Simulation summary

L12 CuAu3, (110) biaxial strain, ε = -1%
functional: DFT (LDA)
energy relative to the unstrained structure: 1.470 meV per atom
average in-plane stress (tensile positive): -1.786 GPa